DFT results

Within r2SCAN+rVV10, TiVSe₂I₂ [Imm2, no. 44] is found to have an electrons per atom (filled shells, I 5p) of 5.3 and a band centre from the valence band top (filled shells, I 5p) of -3.25 eV. D024 ZrPd₃ was studied in r2SCAN, where its interband ε2 (0.5 eV) equals 11, its interband ε2 (0.75 eV) equals 8.2, its interband ε2 (1 eV) equals 12, its interband ε2 (1.25 eV) equals 17, its interband ε2 (1.5 eV) equals 19 and its interband ε2 (2 eV) equals 32.